DFT results

| formula | symmetry | case | method | result |
|---|---|---|---|---|
| CuGa₂O₄ | No. 141 | temperature: 300 | r2SCAN+U | relative weight of four-phonon processes in the scattering of heat-conducting phonons at 300 K (r2SCAN+U Boltzmann transport) 19.1 %; mean free path at which the normalized cumulative κ_ph reaches 0.5 at 300 K in r²SCAN+U BTE calculations 6.6 nm; r2SCAN+U isotope effect P = κ_pure/κ_nat − 1 on the lattice thermal conductivity at 300 K 0.3 % |
| CuPd₄O₅ | No. 66 | temperature: 300 | r2SCAN+U | relative weight of four-phonon processes in the scattering of heat-conducting phonons at 300 K (r2SCAN+U Boltzmann transport) 8.5 %; mean free path at which the normalized cumulative κ_ph reaches 0.5 at 300 K in r²SCAN+U BTE calculations 166.4 nm; r2SCAN+U isotope effect P = κ_pure/κ_nat − 1 on the lattice thermal conductivity at 300 K 9.2 % |
| inverse spinel NiAl₂O₄ | No. 74 | temperature: 300 | r2SCAN+U | relative weight of four-phonon processes in the scattering of heat-conducting phonons at 300 K (r2SCAN+U Boltzmann transport) 2.0 %; mean free path at which the normalized cumulative κ_ph reaches 0.5 at 300 K in r²SCAN+U BTE calculations 131.4 nm |
| KFePtO₄ | No. 10 | temperature: 300 | r2SCAN+U | relative weight of four-phonon processes in the scattering of heat-conducting phonons at 300 K (r2SCAN+U Boltzmann transport) 9.0 %; mean free path at which the normalized cumulative κ_ph reaches 0.5 at 300 K in r²SCAN+U BTE calculations 33.2 nm |